First-principles data

Within r2SCAN, Co4WNb (space group F-43m, #216) is found to have a density of states within about 0.4 eV of the Fermi level of 1.020 states/eV per atom, a spin polarisation near the Fermi level of -16.10 % and a largest spin moment on one atom of 1.768 μB. VCoS3 (space group P2_1/m, #11) was studied in LDA, where its density of states within about 0.4 eV of the Fermi level equals 0.576 states/eV per atom. HgCoS2 (space group R-3m) was studied in HSE06, where its density of states within about 0.4 eV of the Fermi level equals 0.389 states/eV per atom. Within PBEsol, Zn3Au4Hf (space group Cmmm, #65) is found to have a density of states within about 0.4 eV of the Fermi level of 0.389 states/eV per atom. A Ta substitutional on Nb in double perovskite NbEuBa2O6 (space group I4/m, #87) (1/4 substitution) was studied in PBEsol, where its density of states within about 0.4 eV of the Fermi level equals 0.662 states/eV per atom, its spin polarisation near the Fermi level equals 100 %, its net spin moment of the cell equals 24 μB and its largest spin moment on one atom equals 6.005 μB. Within PBEsol, WCoCaBaO6 (space group F-43m, #216) is found to have a density of states within about 0.4 eV of the Fermi level of 0.329 states/eV per atom, a spin polarisation near the Fermi level of -83.18 % and a largest spin moment on one atom of 2.592 μB. Sr6Au9Ag3Al10Cd2 (space group P2) (close pair) was studied in r²SCAN+SOC, where its density of states within about 0.4 eV of the Fermi level equals 0.449 states/eV per atom. Within vdW-DF, an Ir substitutional on Rh in Rh4YCaGe4 (space group Cmmm, #65) (1/12 substitution) is found to have a density of states within about 0.4 eV of the Fermi level of 0.455 states/eV per atom. Within BEEF-vdW, a neutral W vacancy defect (next to 5 S and 1 Se) in V2W2S7Se (space group Cm, #8) (24-atom simulation cell) is found to have a density of states within about 0.4 eV of the Fermi level of 0.390 states/eV per atom, a spin polarisation near the Fermi level of -24.79 %, a net spin moment of the cell of 3.433 μB and a largest spin moment on one atom of 0.818 μB. Within PBEsol, a B substitutional on N (site 4 of 4) in Nb4Ta3N7 (space group I4/mmm, #139) (14.3% B substitution) is found to have a density of states within about 0.4 eV of the Fermi level of 0.389 states/eV per atom. A Sn substitutional on Ti in B11 AuTi (1/16 substitution) was studied in optB88-vdW, where its density of states within about 0.4 eV of the Fermi level equals 0.630 states/eV per atom. Within rev-vdW-DF2, a neutral Si vacancy defect (site 1 of 2) in Mo2TiSi2C5 (space group R3m, #160) (40-atom simulation cell) is found to have a density of states within about 0.4 eV of the Fermi level of 0.394 states/eV per atom. A neutral Nb vacancy in NbV5Mo2 (space group I4/mmm) (32-atom cell) was studied in r2SCAN, where its density of states within about 0.4 eV of the Fermi level equals 1.262 states/eV per atom. Within HISS, Cu5Sn (space group R32) is found to have a density of states within about 0.4 eV of the Fermi level of 0.212 states/eV per atom. A neutral Mo self-interstitial in Pd12Mo (space group Im-3, #204) (26-atom simulation cell) was studied in HSE06, where its density of states within about 0.4 eV of the Fermi level equals 0.630 states/eV per atom. AgLa2Sr (space group P4mm, #99) was studied in PBEsol+D3(BJ), where its density of states within about 0.4 eV of the Fermi level equals 1.228 states/eV per atom. Within r²SCAN+rVV10, Al4NiPt2Ru (space group I4/mmm, #139) is found to have a density of states within about 0.4 eV of the Fermi level of 0.320 states/eV per atom. Within optB88-vdW, Hf substituting for Zr in Mg2ZrIr3 (space group P2/m) (1 in 8) is found to have a density of states within about 0.4 eV of the Fermi level of 0.309 states/eV per atom. Te substituting for As (next to 3 B and 1 In) in InB5P3As3 (space group Cm) (1 in 9) was studied in r2SCAN, where its density of states within about 0.4 eV of the Fermi level equals 0.173 states/eV per atom. A C substitutional on O (6-fold site) in T′-CuLa2O4 (1/20 substitution) was studied in PBEsol, where its density of states within about 0.4 eV of the Fermi level equals 0.229 states/eV per atom. A neutral B-on-C antisite defect in PdYBC (space group P4/nmm, #129) (32-atom simulation cell) was studied in r2SCAN, where its density of states within about 0.4 eV of the Fermi level equals 0.200 states/eV per atom. Ag3Au13 (space group Amm2, #38) was studied in PBEsol, where its density of states within about 0.4 eV of the Fermi level equals 0.289 states/eV per atom. Within r2SCAN, Ru2CaAs2 (space group I4/mmm, #139) is found to have a density of states within about 0.4 eV of the Fermi level of 0.316 states/eV per atom. Within PBEsol, Al2AgBa (space group C2/m, #12) is found to have a density of states within about 0.4 eV of the Fermi level of 0.696 states/eV per atom. Mo2V3ZrGe4 (space group Amm2, #38) was studied in LAK, where its density of states within about 0.4 eV of the Fermi level equals 0.704 states/eV per atom. O substituting for F in NaRhF6 (space group Fm-3m) (16.7% O) was studied in PBEsol (remark: doubtful: the average over energy may be far from the value at the Fermi level itself, and can even change the other way), where its density of states within about 0.4 eV of the Fermi level equals 0.443 states/eV per atom. Within PBEsol+SOC, Al3Fe8 (space group R-3m, #166) is found to have a density of states within about 0.4 eV of the Fermi level of 0.834 states/eV per atom, a largest spin moment on one atom of 2.307 μB and a largest orbital moment on one atom, in size of 0.063 μB. Within HSE06, a Sn substitutional on Bi in BiCu4Mg (space group F-43m, #216) (25% Sn substitution) is found to have a density of states within about 0.4 eV of the Fermi level of 0.261 states/eV per atom. Within r2SCAN, a neutral Y vacancy defect in In2Y6CO (space group Fm-3m, #225) (30-atom simulation cell) is found to have a density of states within about 0.4 eV of the Fermi level of 0.354 states/eV per atom. Within PBEsol, a neutral Nb vacancy defect in NbHfLaN3 (space group P2_1/m, #11) (24-atom simulation cell) is found to have a density of states within about 0.4 eV of the Fermi level of 0.285 states/eV per atom. A Ta substitutional on W in WAs2 (space group C2/m, #12) (25% Ta substitution) was studied in PBEsol, where its density of states within about 0.4 eV of the Fermi level equals 0.424 states/eV per atom. Within HSE06, an Al substitutional on Sn (site 4 of 6) in Sn2GeSi (space group Pm, #6) (1/12 substitution) is found to have a density of states within about 0.4 eV of the Fermi level of 0.117 states/eV per atom.